DFT results

Within r²SCAN on HSE06 geometries, the La–Zn complex (La_{Al}–Zn_{Al}) in sapphire (aluminium oxide) (charge 0, spin 1/2, about C1 symmetry, nucleus: O with 2 Al at 1.87 to 1.91 Å, 1 Zn at 2.06 Å, 1 O at 2.14 Å and 1 La at 2.19 Å, 2.14 Å from the atom with the most spin) (remark: in a test radical the isotropic part was over 25% off the all-electron value) is found to have a ¹⁷O isotropic hyperfine coupling constant of -86.8 MHz and an anisotropic ¹⁷O hyperfine coupling constant b (A∥ = a + 2b) of -57.2 MHz.
Ta(CH3)(NH3)Cl2* → Ta(CH3)(NH2)Cl2* + H* on the N-terminated ε-TaN(10-11) surface was studied in harmonic transition-state theory on rev-vdW-DF2 (remark: this method missed its lab check on barriers), where its log₁₀ of the forward rate constant kf (s⁻¹) at 200 °C equals 4.5, its log₁₀ of the forward rate constant kf (s⁻¹) at 300 °C equals 6.0 and its log₁₀ of the forward rate constant kf (s⁻¹) at 400 °C equals 7.1.
An O atom (bonded to 3 Ga at 1.85 to 1.89 Å) in a-GaZnO (Ga:Zn = 1:2) (defect-free, melt-quenched sample 4) was studied in HSE06 on r²SCAN geometries (remark: such values missed their lab check; a learned potential made the glass), where its C_Q (e²qQ/h) of ¹⁷O equals 6.04 MHz.
Within DD-PBE0 on HSE06 geometries, the Ca–Nb complex (Ca_{Hf}–Nb_{Hf}) in monoclinic hafnium dioxide in P21/c, No. 14 (charge -2, spin 1/2, about C1 symmetry, nucleus: O with 1 Nb at 2.03 Å and 2 Hf at 2.06 to 2.11 Å, 2.03 Å from the atom with the most spin) is found to have a ¹⁷O isotropic hyperfine coupling constant of 3.07 MHz, an anisotropic ¹⁷O hyperfine coupling constant b (A∥ = a + 2b) of -3.77 MHz and an atomic spin population (Voronoi partitioning) of 0.035 electrons.
a native O atom near the interface of amorphous SiO2 on beta-Ga2O3(-201) (1.4 Å into the amorphous SiO2 from interface 1, total charge +1, reaction: among the atoms of O-H, a step that breaks Ga-O and O-H and forms O-H) was studied in hybrid DFT (HSE06) (remark: one path at one site in one model; a more direct path may be much lower; the products have a lower arrangement; not checked against measurements), where its ETS − EFS equals 0.14 eV.
adsorbed Zn cluster of size n = 4 on Cu(100) (lowest-energy structure lying parallel to the surface) was studied in r²SCAN+rVV10, where its min. d(Zn–Zn), intracluster equals 2.54 Å, its shortest distance to a surface Cu atom equals 2.42 Å, its Bader net charge on the supported cluster (positive = electron-deficient) equals 0.47 e, its net spin magnetisation of the cluster by Hirshfeld partitioning equals 0.0 Bohr magnetons and its adhesion energy relative to the free cluster frozen in its supported geometry (positive = bound) equals 6.99 eV.
Within r²SCAN+rVV10, a ferroelectric o-phase (Pca21) ZrO2 (001) layer between two grounded Ti-terminated TiN (111) contacts (8 cation planes thick, rock-salt TiN strained to fit the film, abrupt single-domain model, polarization counted from cubic fluorite, with 1/2 N added for each outermost cation at its top interface, at the bottom electrode) (remark: this method missed its lab check; a band edge is near the Fermi level in r2SCAN+rVV10, so carriers may spill into the film; electrons in the film probably pin an interface's barrier; includes any change in the interface's bonding) is found to have a change in electron Schottky barrier height on polarization reversal (P away from minus toward the electrode) of 0.67 eV.
Mn on Ti's site in tetragonal SrTiO3 in I4/mcm (charge -2, spin 5/2, about Ci symmetry, nucleus: Ti with 6 O at 1.81 to 2.03 Å, 3.88 Å from the atom with the most spin, mean of 4 alike) was studied in r²SCAN on HSE06 geometries (remark: hardly checked against measurements for such a metal; some of the distortion may be the host's own; in a test radical the isotropic part was over 25% off the all-electron value), where its ⁴⁷Ti isotropic hyperfine coupling constant equals -0.25 MHz and its dipolar hyperfine constant T for ⁴⁷Ti (A∥ = a_iso + 2T) equals -0.19 MHz.
Within hybrid DFT (HSE06), vacancy-mediated As diffusion on the P sublattice in zinc-blende gallium monophosphide in F-43m, No. 216 (path: the lowest for long-range travel, charge +1) (remark: not checked against measurements) is found to have a migration barrier Em of 2.81 eV, an activation volume for migration (positive when the barrier increases with pressure) of 4.5 Å^3, a minimum ∂Em/∂ε_biax over orientations, (001) plane, tensile strain positive of -154 meV/%, a strain derivative of the migration barrier for biaxial strain in the (001) plane (tensile positive), maximum over orientations of 210 meV/%, a min. dE_m/dε over orientations (uniaxial stress ∥ [110], tensile ε > 0) of -107 meV/% and a max. dE_m/dε over orientations (uniaxial stress ∥ [110], tensile ε > 0) of 133 meV/%.
As incorporated on the S sublattice in ordered ZnSe0.25S0.75 in P-43m, No. 215 (alloy with ordered site occupancies) was studied in r²SCAN with HSE06 band edges + a polaron self-interaction correction (remark: may be too deep; the host's gap may be too narrow; this method missed its lab check), where its trap level Et − Ev (−/0) equals 1.11 eV and its trap depth Ec − Et (−/0) equals 1.92 eV.
Within RPBE-D3//r²SCAN+rVV10, MoO2Cl2 on GaN(10-10) with NH2 on all top Ga sites and H on all top N sites, one per site (adsorbed without dissociation, 1.01/nm²) (remark: not checked against measurements) is found to have an adsorption energy (negative if bound) of -1.57 eV.
Within HSE06 on r²SCAN geometries, Hf_Ga-doped α-Ga2O3 (R-3c) at 3.12% Ga-site occupancy (1.3×10^21 cm^-3) (periodic charge-neutral doping, pristine r2SCAN lattice constants, SOC not included) (remark: this method missed its lab check) is found to have an optical effective mass along the c axis (undoped host, rigid bands, same electron concentration) of 0.439 m_e and a conductivity effective mass perpendicular to c (pristine host, rigid-band model, same electron density) of 0.414 m_e.